Simulation summary

HISS gives an As dangling bond (backed by two Ga and one As) with added F near the interface of Al2O3 on As-terminated GaAs(001) (1.2 Å into the GaAs from interface 2, the lower As-terminated (001) face of GaAs against Al2O3) (remark: one site in one model; a lower structure may be missing; the passivant doesn't stay bonded at the defect; the defect moves or rebonds away from this site; its depth differs with its charge; the same calculation in HSE06 missed its lab check) a Fermi level position above the GaAs VBM where the stable charge state changes between 0 and -2 of 0.41 eV.
TASK gives a near-interface H_i at the GaAs(110)/HfO2 interface (6.2 Å into the GaAs from interface 2, the lower (110) face of GaAs against HfO2, bonded to 1 As + 1 Ga at charge +1, bonded to 1 Ga at charge -1) (remark: one site in one model; a metastable level in HSE06; the same calculation in HSE06 missed its lab check) a Fermi level position above the GaAs VBM where the stable charge state changes between 0 and -1 of 0.20 eV.